Simulation summary

| Compound | Symmetry | Functional | Result |
|---|---|---|---|
| GaIr | C2/m, monoclinic | r²SCAN | interband ε2 (0.5 eV) 32; interband ε2 (0.75 eV) 29; interband ε2 (1 eV) 21; interband ε2 (1.25 eV) 20; interband ε2 (1.5 eV) 24; interband ε2 (2 eV) 22 |
| Rb2MnGeCl6 | Fm-3m | r2SCAN+U+rVV10 | volume 26.8 Å³/atom |